First-principles data

According to PET-MAD, anharmonic (SCPH), at 300 K, on a structure that the potential relaxed and DFT didn't, CsCuS₂ (Cmcm) (temperature: 300) has a SCPH atomic volume at 300 K using a machine learning interatomic potential of 35.85 Å³ per atom.
According to r2SCAN+rVV10, from the Fermi surface, Bi₁₃I₆Ni₄ (P2/m) has a mean intraband plasma frequency of 2.42 eV.
At the r2SCAN level, Be₆Rh₄Y (P-6m2) shows a formation energy from the elements of -0.37 eV atom⁻¹.
According to r2SCAN, Ga₂LaPd₂ (P4/nmm) has a ρ_calc of 8.32 g/cm^3, an energy above the convex hull of competing phases of -13 meV/atom, a cohesive energy of 4.43 eV atom⁻¹ and a total DOS at the Fermi energy of 0.65 per eV per atom.
According to r2SCAN, BaZnO2 (Pnma) has a calculated minimum direct energy gap of 2.73 eV.
According to a learned potential, Reuss's bound at 300 K, on a structure that the potential relaxed and DFT didn't, CoF₅Li₃ (P2₁) has a Reuss-averaged bulk modulus B_R at 300 K (ML potential) of 63 GPa.
According to r2SCAN, Ni₄ScTl (F-43m) has a formation energy from the elements of -0.25 eV atom⁻¹.
At the r2SCAN level, AlInN₂ (Pmc2₁) shows a maximum electromechanical coupling coefficient k_t² of 4.1 %, a maximum longitudinal piezoelectric strain coefficient of 5.2 pC/N, a largest e_33 over all crystal orientations of 1.17 C m⁻², a highest e31,f of a substrate-clamped film of 0.99 C m⁻², a largest g_33 over all crystal orientations of 49.1 mV m/N and a max. harvester FoM e31,f²/ε of 9.7 GPa.